At the rev-vdW-DF2//r²SCAN+rVV10 level, initially bare AlN(10-10), after adsorbing 6.5 F per nm² (0.93 nm² cell) (remark: a rebuilt layer, which a real surface needn't reach) shows a surface-modification-induced change in vacuum level relative to the electrostatic potential at the slab center of 1.04 eV.
According to rev-vdW-DF2//r²SCAN+rVV10, hydroxyl-terminated monoclinic-phase HfO₂(1̄11) carrying 2.3 singly coordinated and 2.3 bridging OH groups per nm², after 3.1 OH groups per nm² were each replaced by one Br (1.31 nm² surface cell) has a surface-modification-induced change in vacuum level relative to the electrostatic potential at the slab center of 0.69 eV.
At the RPBE//r²SCAN+rVV10 level, MgO(100) (initially clean) + 8.5 HBr(ads) per nm² (1.41 nm² surface cell) (remark: a rebuilt layer, which a real surface needn't reach) shows a surface-modification-induced change in vacuum level relative to the electrostatic potential at the slab center of 2.38 eV.
According to rev-vdW-DF2//r²SCAN+rVV10, a rearranged form of bare β-Si3N4(0001), after replacing 0.7 N per nm² by 3 F each (1.50 nm² cell) (remark: a rebuilt layer, which a real surface needn't reach) has a surface-modification-induced change in vacuum level relative to the electrostatic potential at the slab center of 0.26 eV.
At the RPBE//r²SCAN+rVV10 level, a rearranged form of α-cristobalite SiO2(101) with NH2, after replacing 3.7 NH2 per nm² by Cl (1.63 nm² surface cell) (remark: the surface is metastable, as it has a lower form) shows a surface-modification-induced change in vacuum level relative to the electrostatic potential at the slab center of 1.68 eV.
At the HSE06//r²SCAN+rVV10 level, a rearranged form of fluorinated rutile TiO2(110), with terminal F and bridging F, after replacing 1.7 O per nm² by 2 F each (1.15 nm² surface cell) (remark: a rebuilt layer, which a real surface needn't reach; sensitive to the slab's thickness) shows a surface-modification-induced change in vacuum level relative to the electrostatic potential at the slab center of -0.03 eV.
According to HSE06//r²SCAN+rVV10, the reconstructed fluorinated monoclinic ZrO₂(1̄11) surface bearing F, after adsorption of 3.0 HF/nm² (1.33 nm² surface cell) (remark: a rebuilt layer, which a real surface needn't reach) has a surface-modification-induced change in vacuum level relative to the electrostatic potential at the slab center of -0.07 eV.
At the RPBE//r²SCAN+rVV10 level, Si(110):H, one H on each top Si atom, after substituting Cl for 4.8 H per nm² (1.25 nm² surface cell) (remark: r2SCAN+rVV10 missed its lab check on level shifts) shows a surface-modification-induced change in vacuum level relative to the electrostatic potential at the slab center of 0.77 eV.
At the r²SCAN+rVV10 level, bromine-modified α-Al₂O₃(0001) (2.9 O/nm² of the bare surface replaced, each by 2 Br) (1.37 nm² surface cell) (remark: a rebuilt layer, which a real surface needn't reach) shows a surface-modification-induced change in vacuum level relative to the electrostatic potential at the slab center of 3.09 eV.
According to RPBE//r²SCAN+rVV10, F-substituted a-InGaZnO₄ (initially bare, 1.7 O nm⁻² replaced, 2 F for each) (1.16 nm² surface cell) (remark: one patch of a glass that a learned potential made) has a surface-modification-induced change in vacuum level relative to the electrostatic potential at the slab center of 0.19 eV.
According to r²SCAN+rVV10, Si₀.₅Ge₀.₅(100)-(2×1), with one H on each dimer atom, after replacing 0.8 H per nm² by I (1.23 nm² surface cell) (remark: one random arrangement of the alloy; this method missed its lab check on level shifts) has a surface-modification-induced change in vacuum level relative to the electrostatic potential at the slab center of 0.30 eV.
At the r²SCAN+rVV10 level, hydroxylated β-Ga2O3(010), with 5.8 terminal OH and 5.8 bridging OH per nm², after adsorbing 1.5 HCl per nm² (1.37 nm² cell) shows a surface-modification-induced change in vacuum level relative to the electrostatic potential at the slab center of 0.13 eV.